With ωB97X-D3(BJ), we obtain for gaseous NbH2 (name: niobium dihydride) a Hirshfeld charge of the niobium atom of 0.41 e, a minimum Hirshfeld charge on a single H atom of -0.21 e, a maximum Hirshfeld partial charge among the H atoms of -0.20 e, a Hirshfeld spin population on the Nb atom of 2.97, a lowest Hirshfeld spin population (Nα − Nβ) on one H atom of 0.01 and a maximum Hirshfeld spin population on a single H atom of 0.02.
With r²SCAN+rVV10, we obtain for a surface Ru atom (bonded to 9 Ru, and to C of the adsorbate; level with the adsorbate-free surface's top heavy atom; one of 3 alike) beside reacted AlHMe2 (split into CH4Al (on Ru) and CH3 (on Ru)) on adsorbate-free Ru (0001) facet (adsorption density 0.99 nm⁻²) (remark: other products may be lower) a shortest Ru-Ru bond distance of 2.57 Å, a length of the longest ruthenium–ruthenium bond of 2.74 Å and a surface–adsorbate Ru–C bond length of 2.31 Å.